BiIr2NbS8, neutral sulfur vacancy defect (site 5 of 8) in a sheet, 36 atoms per supercell by GGA-PBE (remark: doubtful) → electron affinity χ 5.72 eV
In2GaP3 (space group P3m1, #156), (11-20) surface plane, 4.1 Å slab by GGA-PBEsol → electron affinity χ 3.72 eV
InGa2Al2Sb5 (space group R3m, #160), (11-20) surface plane, 6.7 Å slab by LDA → electron affinity χ 4.77 eV
ScAlO3 (space group C2/m), (100) surface, 12.3 Å film by GGA-PBEsol → electron affinity χ 2.28 eV
LiInS2 (space group R3m), (11-20) surface, 5.6 Å film by GGA-PBEsol → electron affinity χ 3.72 eV
Cd2Hg2SeTe3 (space group P3m1, #156), (11-20) surface plane, 4.5 Å slab by AM05 → electron affinity χ 3.23 eV
In2PBr (space group Pmn2_1, #31), 2D sheet, thickness of 2 layers by PBE+D3(BJ) → electron affinity χ 5.32 eV
zinc tungstate (space group C2/c, #15), 2D sheet, 1-layer by rVV10 → electron affinity χ 4.30 eV